Relaxed structures from a DFT study of these cases:
- C on O's site with added H near the interface of amorphous Al2O3 on amorphous InGaZn4O7
- C on O's site near the interface of amorphous Al2O3 on amorphous InGaZn4O7

They can include metastable forms and reference structures, such as a clean host or a free molecule. Learned potentials proposed many of the starting structures, and made any amorphous part.

A periodic cell (Al52CGa11In11O154Zn44, charge -2), relaxed in r2SCAN:
273
Lattice="11 0 0 0 11 0 0 0 25.5228" pbc="T T T"
Al 3.607 1.361 0.038
Zn 3.54 4.404 0.058
Zn 0.538 1.333 0.21
O 5.495 3.893 0.18
O 8.544 7.75 0.174
Al 10.665 4.581 0.358
Zn 2.213 6.989 0.409
Zn 5.064 8.637 0.384
Ga 6.633 0.502 0.518
Zn 10.494 7.911 0.481
O 6.992 9.733 0.578
In 7.543 5.809 0.683
O 3.188 8.856 0.799
O 2.964 5.606 1.449
O 5.979 7.198 1.426
Zn 8.603 2.301 1.451
O 3.93 1.878 1.696
O 10.408 1.556 1.832
O 6.853 1.365 2.124
O 7.742 3.974 2.078
O 10.833 4.469 2.144
O 0.849 7.604 2.108
In 7.727 8.443 2.116
In 5.677 3.196 2.284
Zn 4.437 6.519 2.397
Zn 1.325 5.703 2.602
O 8.643 6.58 2.553
Zn 2.346 8.906 2.651
Zn 10.729 10.882 2.791
O 9.527 9.363 2.904
Ga 3.026 0.955 3.047
O 1.662 10.69 2.957
Zn 0.315 2.769 3.171
O 4.848 4.879 3.325
Zn 10.461 7.703 3.578
O 3.772 7.91 3.625
O 6.925 9.595 3.618
In 8.928 4.816 3.655
O 2.145 2.439 3.793
O 4.378 10.982 3.803
Zn 6.274 0.628 3.856
O 5.479 2.521 4.37
O 1.94 5.462 4.448
Zn 5.263 8.934 4.44
Ga 8.618 10.029 4.558
O 10.182 3.344 4.706
In 3.404 3.837 4.693
O 10.256 0.162 4.762
Zn 5.724 5.743 4.842
O 0.891 8.354 4.871
O 9.959 6.259 5.016
Zn 2.579 7.303 5.088
O 7.654 0.446 5.325
O 7.553 5.022 5.287
Zn 0.918 10.281 5.329
O 6.334 7.39 5.546
Zn 4.271 0.501 5.692
O 8.934 8.599 5.658
In 0.371 4.807 5.758
Zn 9.425 1.588 5.892
Ga 8.101 6.869 5.919
O 2.421 0.22 6.137
O 4.641 4.662 6.094
In 6.446 3.22 6.186
O 5.095 9.774 6.174
O 1.864 3.583 6.621
In 10.69 7.909 6.655
O 3.268 7.747 6.822
Zn 6.648 10.846 6.917
O 5.364 1.466 6.997
Zn 1.565 1.652 7.004
O 8.185 2.435 7.135
Zn 5.38 8.208 7.261
O 0.593 6.141 7.429
O 0.732 9.528 7.378
Zn 2.798 9.598 7.411
O 10.73 1.506 7.525
O 8.82 6.989 7.702
Zn 4.709 5.135 7.977
O 6.268 4.048 8.174
Zn 2.369 6.778 8.202
O 6.76 9.613 8.394
Zn 9.73 2.864 8.512
Ga 2.011 3.823 8.504
O 5.641 6.771 8.493
Zn 4.265 1.177 8.58
Zn 0.073 10.88 8.599
O 2.567 2.087 8.811
Zn 7.013 2.402 8.854
Zn 7.303 5.588 8.939
O 3.857 10.285 8.878
Zn 10.277 5.716 8.979
O 3.132 5.131 9.084
In 8.34 8.55 9.23
O 8.837 4.46 9.291
O 0.44 3.988 9.409
O 9.579 10.152 9.629
O 2.355 7.75 9.804
O 5.722 1.338 9.908
O 8.626 2.015 10.024
Zn 5.749 10.272 10.095
O 1.194 10.956 10.189
O 10.459 7.142 10.267
Zn 5.533 7.332 10.335
O 7.552 7.044 10.404
In 2.878 9.604 10.668
Ga 8.65 0.37 10.822
In 2.153 1.686 10.942
Ga 1.119 7.249 11.047
Ga 8.456 3.632 11.12
O 6.625 3.86 11.098
Zn 3.488 5.054 11.215
O 4.815 8.885 11.232
O 7.35 10.184 11.232
O 3.725 3.139 11.318
Ga 5.451 2.432 11.415
Zn 0.435 4.403 11.386
Zn 10.833 9.93 11.362
O 3.422 0.283 11.815
O 9.625 4.911 11.815
O 4.923 6.186 11.793
Zn 8.986 6.949 11.774
O 1.739 5.764 12.03
O 1.26 8.795 12.03
O 9.904 0.415 12.142
O 0.788 2.678 12.16
O 9.476 8.707 12.587
Zn 6.317 5.203 12.704
O 8.523 2.534 12.777
O 5.778 1.351 12.926
Zn 4.769 7.807 12.96
Zn 7.781 9.57 13.026
Ga 10.256 1.975 13.111
Al 4.206 0.54 13.351
O 8.123 6.378 13.552
Zn 0.049 8.577 13.673
Zn 9.562 5.2 13.797
O 3.048 7.527 13.881
Al 2.017 6.083 14.049
Ga 7.163 2.526 14.089
Zn 1.669 2.692 14.143
Zn 4.421 3.349 14.096
O 6.328 8.295 14.116
O 3.332 1.736 14.212
C 6.191 4.123 14.249
O 0.253 6.685 14.235
O 2.696 4.448 14.267
O 4.24 9.998 14.318
O 0.299 1.263 14.4
O 10.494 3.716 14.397
O 7.263 10.552 14.641
O 1.258 9.625 14.827
Al 2.886 8.934 14.924
Al 7.596 7.304 14.96
Al 5.785 9.747 15.243
Al 0.409 0.012 15.545
O 7.888 1.868 15.777
O 9.032 7.89 15.86
Al 8.156 0.175 15.982
Al 5.912 4.81 16.029
O 1.834 6.048 16.035
O 9.763 10.459 15.981
Al 10.757 3.803 16.108
O 4.364 5.752 16.088
Al 0.188 6.728 16.052
Al 2.987 4.452 16.18
O 1.486 3.284 16.283
O 4.476 3.278 16.276
O 6.942 6.384 16.315
O 5.324 0.177 16.548
O 10.076 5.449 16.582
O 3.183 8.471 16.592
O 6.242 8.874 16.721
Al 9.748 8.998 16.98
O 0.953 0.541 17.054
Al 4.815 1.791 17.105
O 7.36 4.154 17.076
O 0.333 8.207 17.081
O 9.883 2.889 17.262
Al 3.491 6.514 17.446
Al 1.613 2.024 17.542
Al 7.974 2.543 17.496
Al 8.477 5.435 17.51
O 7.735 10.937 17.727
Al 6.414 7.473 17.835
Al 1.921 8.689 17.81
O 3.271 1.534 17.977
O 3.031 4.774 17.984
Al 6.051 10.237 17.959
O 6.165 2.275 18.219
O 5.002 6.609 18.5
O 7.763 6.627 18.645
O 2.409 7.254 18.653
O 9.511 9.435 18.698
O 2.17 10.043 18.873
O 1.091 2.939 18.967
O 8.787 1.889 19.075
Al 10.182 3.096 19.095
O 9.169 4.6 19.092
O 6.035 8.845 19.126
Al 8.919 0.131 19.231
O 5.046 0.099 19.329
Al 3.294 0.34 19.265
Al 2.49 4.19 19.516
Al 5.738 3.087 19.701
O 3.939 3.109 20.128
O 6.438 4.678 20.079
O 1.117 5.321 20.09
Al 5.183 5.923 20.108
Al 10.002 8.495 20.089
Al 8.188 5.622 20.159
O 0.722 8.414 20.229
O 10.669 0.261 20.299
Al 2.01 6.983 20.352
O 9.372 6.972 20.506
Al 1.163 10.151 20.457
Al 5.048 8.639 20.581
O 7.753 10.823 20.575
O 3.558 5.583 20.67
Al 6.086 0.326 20.814
O 2.443 0.414 20.827
O 10.491 3.052 20.956
O 3.319 8.341 21.008
O 5.905 2.046 21.141
O 5.845 7.151 21.224
Al 0.53 4.387 21.43
Al 10.724 1.452 21.677
O 9.496 9.187 21.664
O 5.311 9.988 21.677
Al 4.283 2.617 21.85
O 8.34 5.552 22.045
O 2.143 3.786 22.054
O 1.823 6.654 22.167
Al 9.019 7.298 22.212
Al 8.394 10.497 22.244
O 0.938 10.077 22.413
O 9.224 1.14 22.549
Al 3.261 5.334 22.521
Al 2.337 0.326 22.615
O 3.957 1.152 22.797
O 4.698 4.073 22.828
Al 2.972 8.068 22.773
O 1.051 1.631 22.944
O 10.758 4.829 22.982
O 7.621 7.936 23.028
O 6.838 0.314 23.053
Al 5.962 7.214 23.101
O 4.198 6.817 23.196
O 10.422 7.5 23.305
O 7.53 3.377 23.415
Al 8.93 4.586 23.356
Al 10.603 9.313 23.406
Al 5.071 10.569 23.396
O 3.258 9.843 23.504
Al 7.89 1.661 23.578
Al 0.806 6.365 23.681
Al 1.625 3.273 23.777
O 8.958 9.952 23.916
Al 6.018 4.216 24.015
O 2.255 5.095 24.107
O 5.739 8.862 24.107
O 6.525 5.874 24.226
O 1.928 7.87 24.252
Al 7.687 8.893 24.565
O 3.008 2.752 24.761
Al 2.107 9.574 25.023
O 5.034 0.415 25.1
O 0.38 3.164 25.116
O 9.054 4.729 25.14
O 0.283 9.539 25.124
O 8.015 1.483 25.302
O 0.32 6.152 25.448
O 2.16 0.337 25.464

A periodic cell (Al52CGa11In11O154Zn44, charge +2), relaxed in r2SCAN:
273
Lattice="11 0 0 0 11 0 0 0 25.5228" pbc="T T T"
O 2.228 0.339 0.044
Zn 3.638 4.42 0.047
Al 3.666 1.373 0.07
Zn 0.593 1.333 0.223
O 5.59 3.932 0.169
O 8.601 7.765 0.189
Al 10.737 4.588 0.368
Zn 2.3 6.983 0.377
Zn 10.559 7.909 0.409
Zn 5.128 8.655 0.39
Ga 6.681 0.515 0.523
O 7.038 9.745 0.609
In 7.595 5.822 0.657
O 3.247 8.851 0.802
Zn 8.655 2.324 1.419
O 3.028 5.607 1.446
O 6.05 7.208 1.434
O 3.997 1.899 1.724
O 10.446 1.562 1.843
O 6.912 1.379 2.133
O 7.789 3.996 2.065
O 0.898 7.613 2.071
In 7.77 8.456 2.145
O 10.879 4.484 2.158
In 5.739 3.202 2.273
Zn 4.501 6.525 2.375
Zn 1.384 5.712 2.572
O 8.741 6.613 2.584
Zn 2.374 8.9 2.634
Zn 10.707 10.906 2.816
Ga 3.067 0.956 3.038
O 9.548 9.364 3.01
O 1.68 10.689 3.05
Zn 0.346 2.788 3.175
O 4.908 4.877 3.32
Zn 10.493 7.659 3.478
In 8.954 4.821 3.646
O 3.811 7.896 3.62
O 6.969 9.568 3.697
Zn 6.35 0.597 3.833
O 2.172 2.429 3.806
O 4.427 10.969 3.791
O 5.467 2.486 4.41
O 1.952 5.457 4.449
Zn 5.244 8.98 4.432
In 3.447 3.852 4.617
O 10.201 3.374 4.717
Ga 8.668 9.997 4.661
O 10.294 0.166 4.828
Zn 5.745 5.773 4.833
O 0.972 8.392 4.789
O 9.953 6.335 5.062
Zn 2.634 7.274 5.065
Zn 1.085 10.357 5.141
O 7.562 5.011 5.276
O 7.67 0.427 5.386
Zn 4.341 0.621 5.637
O 6.367 7.395 5.586
In 0.371 4.844 5.753
Zn 9.421 1.591 5.917
Ga 8.137 6.845 5.939
O 8.919 8.65 5.922
O 2.478 0.324 6.133
O 4.636 4.667 6.077
In 6.442 3.259 6.176
O 4.959 9.758 6.21
In 10.822 7.99 6.523
O 1.785 3.601 6.696
O 3.261 7.677 6.839
Zn 6.602 10.754 6.884
Zn 1.481 1.674 6.962
O 5.418 1.451 7.07
O 8.196 2.504 7.154
Zn 5.369 8.11 7.228
Zn 2.949 9.625 7.238
O 0.873 9.502 7.421
O 0.515 6.201 7.452
O 10.692 1.499 7.608
O 8.611 6.757 7.781
Zn 4.601 5.096 7.954
O 6.163 3.992 8.237
Zn 2.28 6.853 8.237
O 6.732 9.52 8.361
Zn 4.167 1.213 8.538
Ga 1.882 3.838 8.546
Zn 0.035 10.81 8.53
Zn 9.65 2.858 8.573
O 5.511 6.716 8.556
Zn 6.929 2.276 8.732
Zn 7.211 5.567 8.847
O 2.521 2.147 8.948
Zn 10.119 5.7 8.871
O 3.86 10.295 8.862
O 3.023 5.157 9.108
In 8.319 8.431 9.138
O 0.292 4.042 9.425
O 8.694 4.424 9.451
O 9.516 10.093 9.627
O 5.641 1.323 9.909
O 2.167 7.756 9.905
Zn 5.634 10.16 9.948
O 8.49 1.963 10.092
O 1.16 10.961 10.183
O 10.201 7.1 10.264
Zn 5.452 7.23 10.403
O 7.418 7.064 10.458
In 2.832 9.602 10.559
Ga 8.498 0.26 10.741
In 2.063 1.703 11.013
Ga 0.849 7.275 11.047
Ga 8.284 3.584 11.135
Zn 3.307 5.188 11.092
O 4.69 8.799 11.233
O 7.149 10.159 11.194
Zn 10.851 10.14 11.315
Ga 5.331 2.358 11.368
O 6.483 3.805 11.432
Zn 0.184 4.383 11.396
O 3.646 3.217 11.484
Zn 8.838 6.799 11.714
O 3.378 0.245 11.752
O 9.359 4.883 12
O 1.517 5.761 11.962
O 4.794 6.094 11.952
O 0.472 2.583 12.061
O 9.567 0.178 12.25
O 0.717 8.713 12.15
O 8.309 2.441 12.923
Zn 6.119 5.061 12.868
Zn 7.389 9.402 12.885
O 5.558 1.385 13.014
Zn 4.607 7.809 12.97
Ga 10.05 1.807 13.108
O 8.705 7.99 13.338
Al 3.964 0.512 13.372
Zn 3.959 3.502 13.484
O 2.851 7.552 13.765
Zn 10.639 8.453 13.759
O 3.004 1.807 13.915
Zn 9.322 5.028 13.944
Al 1.766 6.132 13.885
Ga 7.135 1.548 14.022
Zn 1.342 2.661 14.147
O 2.429 4.497 14.157
O 7.423 5.602 14.226
O 10.996 6.53 14.186
O 6.168 8.32 14.168
O 0.124 1.073 14.339
O 10.39 3.565 14.44
O 4.09 10.037 14.396
O 7.111 10.689 14.482
Al 7.676 7.371 14.864
Al 2.735 8.869 14.927
O 1.063 9.463 14.863
C 5.313 3.634 15.021
Al 5.69 9.743 15.292
Al 0.25 10.886 15.555
O 4.824 2.648 15.687
O 7.733 1.698 15.802
Al 6.317 5.102 15.902
O 4.406 5.487 15.925
O 1.752 6.166 15.884
Al 2.682 4.644 16.007
Al 0.048 6.75 16.03
O 9.225 7.592 15.95
O 9.602 10.28 16.001
Al 10.702 3.682 16.142
Al 7.954 10.916 16.137
O 1.462 3.244 16.209
O 6.71 6.775 16.268
O 3.275 8.377 16.543
O 5.329 0.062 16.631
O 10.259 5.316 16.699
O 6.906 9.241 16.652
O 7.611 4.274 16.907
O 0.919 0.509 16.976
Al 9.745 8.873 17.078
Al 4.931 1.69 17.181
O 0.37 8.166 17.17
O 9.852 2.763 17.306
Al 3.681 6.449 17.421
Al 1.632 1.961 17.47
Al 7.995 2.474 17.506
Al 8.775 5.342 17.688
O 3.054 4.711 17.788
Al 2.002 8.608 17.837
O 7.753 0.249 17.899
O 3.323 1.557 17.886
Al 6.571 7.526 17.865
O 6.175 2.504 18.141
Al 6.189 10.343 18.09
O 5.171 6.51 18.42
O 7.92 6.618 18.578
O 2.579 7.176 18.628
O 9.437 9.451 18.724
O 2.308 10.042 18.804
O 1.137 2.914 18.869
O 5.939 8.845 18.993
Al 3.378 0.374 19.245
O 8.775 1.995 19.246
Al 10.243 3.045 19.174
O 9.311 4.599 19.217
O 5.159 0.242 19.343
Al 8.98 0.219 19.337
Al 2.52 4.144 19.365
Al 5.799 3.163 19.73
O 3.979 3.168 20.038
O 6.553 4.736 20.09
O 1.246 5.262 20.059
Al 5.282 5.965 20.108
O 0.794 8.418 20.103
Al 10.06 8.536 20.098
Al 8.267 5.638 20.233
O 10.721 0.268 20.256
Al 2.132 6.943 20.335
Al 1.249 10.146 20.405
O 9.389 7.031 20.517
Al 5.059 8.686 20.576
O 7.771 10.798 20.604
O 3.663 5.646 20.657
O 2.482 0.456 20.768
Al 6.157 0.428 20.977
O 10.672 3.009 20.974
O 3.338 8.381 20.982
O 5.919 2.152 21.156
O 5.932 7.234 21.171
Al 0.696 4.352 21.443
Al 10.814 1.411 21.711
O 9.601 9.223 21.685
O 5.313 10.025 21.658
Al 4.217 2.711 21.836
O 2.318 3.731 22.07
O 8.444 5.577 22.082
O 1.882 6.647 22.139
Al 9.088 7.322 22.24
O 1.005 10.093 22.341
Al 8.443 10.482 22.263
O 9.282 1.132 22.535
Al 3.37 5.376 22.524
Al 2.406 0.341 22.575
O 4.005 1.183 22.743
O 4.783 4.136 22.805
Al 3.008 8.106 22.759
O 6.857 0.373 22.971
O 1.129 1.62 22.976
O 10.881 4.805 22.97
O 7.682 7.994 23.012
Al 6.027 7.271 23.094
O 4.268 6.886 23.153
O 10.494 7.514 23.316
O 7.622 3.403 23.401
Al 9.045 4.578 23.363
Al 10.668 9.342 23.384
Al 5.093 10.595 23.405
O 3.293 9.884 23.505
Al 7.948 1.684 23.558
Al 0.883 6.366 23.672
Al 1.712 3.276 23.808
O 9.002 9.977 23.93
Al 6.105 4.25 23.989
O 2.349 5.114 24.092
O 5.8 8.911 24.106
O 6.58 5.921 24.206
O 1.987 7.888 24.235
Al 7.745 8.912 24.588
O 3.102 2.759 24.767
Al 2.168 9.597 25.038
O 5.088 0.44 25.093
O 0.463 3.17 25.138
O 9.132 4.742 25.142
O 0.346 9.573 25.091
O 8.048 1.488 25.283
O 0.402 6.148 25.436

A periodic cell (Al52CGa11In11O154Zn44, charge +2), relaxed in r2SCAN:
273
Lattice="11 0 0 0 11 0 0 0 25.5228" pbc="T T T"
Al 3.657 1.383 0.042
Zn 3.585 4.418 0.036
Zn 0.586 1.367 0.192
O 5.546 3.935 0.172
O 8.584 7.76 0.187
Al 10.709 4.596 0.348
Zn 2.266 7.001 0.403
Zn 10.539 7.918 0.408
Zn 5.114 8.668 0.386
Ga 6.678 0.515 0.522
O 7.029 9.744 0.596
In 7.58 5.826 0.656
O 3.234 8.867 0.806
Zn 8.641 2.336 1.419
O 2.998 5.603 1.445
O 6.032 7.207 1.428
O 3.961 1.907 1.706
O 10.435 1.568 1.823
O 6.896 1.379 2.135
O 7.763 4.005 2.061
O 10.847 4.482 2.144
O 0.886 7.612 2.077
In 7.749 8.457 2.132
In 5.716 3.2 2.258
Zn 4.478 6.524 2.359
Zn 1.351 5.704 2.569
O 8.727 6.622 2.599
Zn 2.362 8.903 2.632
Zn 10.684 10.907 2.786
Ga 3.042 0.956 3.023
O 9.526 9.369 2.989
O 1.655 10.688 3.038
Zn 0.32 2.789 3.162
O 4.888 4.879 3.308
Zn 10.463 7.658 3.471
In 8.925 4.822 3.647
O 3.79 7.888 3.617
O 6.939 9.561 3.686
Zn 6.316 0.592 3.825
O 2.144 2.424 3.803
O 4.396 10.968 3.784
O 5.441 2.487 4.389
O 1.922 5.443 4.447
Zn 5.228 8.959 4.437
In 3.429 3.848 4.587
Ga 8.642 9.994 4.639
O 10.167 3.361 4.708
O 10.264 0.163 4.808
Zn 5.718 5.769 4.825
O 0.934 8.377 4.791
O 9.926 6.318 5.076
Zn 2.602 7.267 5.052
Zn 1.048 10.343 5.123
O 7.532 5.006 5.281
O 7.637 0.414 5.379
Zn 4.3 0.587 5.635
O 6.327 7.385 5.597
In 0.34 4.83 5.75
Zn 9.389 1.582 5.893
Ga 8.101 6.848 5.943
O 8.889 8.638 5.885
O 2.437 0.299 6.131
O 4.606 4.653 6.063
In 6.407 3.246 6.157
O 4.933 9.742 6.211
In 10.775 7.971 6.523
O 1.731 3.593 6.714
O 3.238 7.661 6.826
Zn 6.579 10.723 6.877
Zn 1.456 1.663 6.954
O 5.381 1.433 7.055
O 8.156 2.47 7.146
Zn 5.334 8.1 7.246
Zn 2.893 9.601 7.248
O 0.828 9.481 7.413
O 0.474 6.182 7.466
O 10.659 1.487 7.596
O 8.575 6.779 7.791
Zn 4.577 5.083 7.933
O 6.13 3.965 8.231
Zn 2.254 6.827 8.209
O 6.696 9.495 8.37
Zn 4.128 1.169 8.525
Zn 10.991 10.792 8.508
Zn 9.624 2.826 8.554
Ga 1.837 3.822 8.56
O 5.489 6.696 8.573
Zn 6.88 2.223 8.68
Zn 7.18 5.561 8.79
O 2.482 2.12 8.927
Zn 10.101 5.701 8.888
O 3.792 10.271 8.87
O 3.003 5.137 9.088
In 8.243 8.391 9.233
O 8.675 4.407 9.351
O 0.28 4.027 9.496
O 9.466 10.077 9.601
O 5.633 1.267 9.874
O 2.104 7.748 9.856
Zn 5.587 10.104 9.961
O 8.458 1.954 10.135
O 1.074 10.933 10.181
O 10.12 7.061 10.322
O 7.405 6.969 10.526
Zn 5.448 7.147 10.451
In 2.768 9.578 10.582
Ga 8.4 0.217 10.69
In 1.981 1.677 10.973
Ga 8.223 3.655 11.013
Zn 3.353 5.151 11.036
Ga 0.8 7.248 10.994
O 4.644 8.759 11.177
O 7.165 9.998 11.178
Ga 5.316 2.325 11.325
Zn 10.761 10.048 11.269
O 3.601 3.178 11.449
O 6.453 3.786 11.435
Zn 0.149 4.337 11.484
O 3.274 0.244 11.76
O 1.524 5.756 11.936
Zn 8.783 6.76 11.873
O 9.31 4.812 11.997
O 4.761 6.055 12.013
O 0.383 2.494 12.09
O 0.722 8.68 12.112
O 9.44 0.063 12.244
O 5.572 1.312 12.875
Zn 5.947 4.868 13.007
Zn 4.734 7.881 12.954
Zn 7.552 9.5 12.987
Ga 9.938 1.643 13.052
O 8.283 2.506 13.177
Al 3.97 0.576 13.33
Zn 3.842 3.462 13.458
O 8.814 7.993 13.489
Al 1.962 6.216 13.685
O 2.995 7.65 13.774
Zn 10.748 8.447 13.824
Zn 8.937 4.384 13.911
O 2.942 1.815 13.969
O 6.249 8.374 14.134
Ga 6.958 1.636 14.239
Zn 1.239 2.651 14.166
O 7.47 5.619 14.166
O 2.514 4.65 14.261
O 4.172 10.111 14.301
O 10.905 1.194 14.471
O 10.626 3.889 14.481
O 0.498 6.774 14.49
O 7.133 10.75 14.598
O 1.105 9.662 14.696
C 5.358 3.708 14.826
Al 2.761 9.062 14.837
Al 7.62 7.341 14.931
O 5.458 2.324 15.272
Al 5.677 9.764 15.32
Al 0.225 10.915 15.568
Al 6.564 4.966 15.758
O 8.017 1.73 15.901
O 4.669 4.367 15.93
O 9.614 10.139 15.97
Al 2.854 4.501 16.097
O 1.57 3.255 16.236
Al 10.867 3.881 16.184
O 6.404 6.638 16.158
Al 0.683 6.742 16.233
Al 8.068 10.993 16.179
O 2.39 6.226 16.299
O 8.952 7.378 16.299
O 3.229 8.841 16.485
O 5.378 0.09 16.624
O 7.943 4.397 16.712
O 6.663 9.046 16.688
O 10.652 5.49 16.885
O 0.945 0.52 16.975
Al 5.043 1.777 16.977
O 0.472 8.279 17.103
Al 9.752 8.767 17.094
O 10.06 2.885 17.295
Al 8.196 2.674 17.438
Al 1.675 1.971 17.502
Al 8.934 5.703 17.538
O 3.431 1.636 17.779
Al 3.426 6.339 17.786
Al 6.406 7.502 17.761
Al 2.083 8.906 17.791
O 7.751 0.017 17.92
O 6.268 2.611 18.002
O 3.151 4.605 17.968
Al 6.122 10.283 18.071
O 5.05 6.478 18.415
O 7.762 6.629 18.559
O 2.489 7.431 18.696
O 9.553 9.46 18.712
O 2.325 10.232 18.886
O 1.222 2.885 18.959
O 5.806 8.815 19.007
O 8.836 1.996 19.084
Al 10.295 3.134 19.129
O 9.305 4.688 19.077
Al 8.994 0.216 19.288
Al 3.444 0.582 19.29
O 5.211 0.299 19.357
Al 2.582 4.115 19.591
Al 5.859 3.098 19.656
O 1.204 5.359 20.026
O 4.033 2.993 20.095
O 6.541 4.693 20.053
Al 8.234 5.66 20.128
Al 5.287 5.924 20.098
Al 10.065 8.595 20.133
O 0.786 8.523 20.21
O 10.726 0.332 20.281
Al 1.992 7.085 20.372
Al 1.265 10.262 20.444
O 9.373 7.072 20.46
O 3.66 5.531 20.609
Al 5.024 8.664 20.593
O 7.838 10.822 20.609
O 2.52 0.547 20.832
Al 6.206 0.383 20.94
O 10.59 3.103 20.951
O 3.322 8.369 21.029
O 6.071 2.129 21.134
O 5.897 7.195 21.173
Al 0.594 4.475 21.416
Al 10.8 1.502 21.698
O 9.598 9.245 21.712
O 5.345 10.006 21.657
Al 4.435 2.622 21.849
O 2.201 3.834 21.986
O 8.423 5.587 22.008
O 1.865 6.654 22.143
Al 9.075 7.326 22.203
Al 8.473 10.527 22.279
O 1.008 10.155 22.391
Al 3.328 5.346 22.487
Al 2.417 0.384 22.615
O 9.293 1.181 22.561
O 4.076 1.164 22.78
O 4.767 4.1 22.801
Al 3.022 8.091 22.791
O 6.877 0.364 22.988
O 1.129 1.682 22.954
O 10.816 4.867 22.973
O 7.677 7.976 23.007
O 4.258 6.838 23.148
Al 6.021 7.248 23.082
Al 8.984 4.622 23.341
O 10.483 7.528 23.297
O 7.585 3.42 23.401
Al 10.667 9.356 23.389
Al 5.111 10.58 23.402
O 3.307 9.877 23.515
Al 7.937 1.708 23.563
Al 0.86 6.378 23.677
Al 1.691 3.305 23.755
O 9.001 9.986 23.945
Al 6.074 4.25 24.005
O 2.323 5.108 24.074
O 5.793 8.888 24.102
O 6.583 5.909 24.199
O 1.984 7.884 24.247
Al 7.739 8.907 24.572
O 3.079 2.761 24.727
Al 2.159 9.602 25.029
O 5.082 0.427 25.107
O 0.449 3.195 25.11
O 9.102 4.754 25.13
O 0.34 9.562 25.106
O 8.029 1.511 25.288
O 0.381 6.159 25.438
O 2.211 0.356 25.516
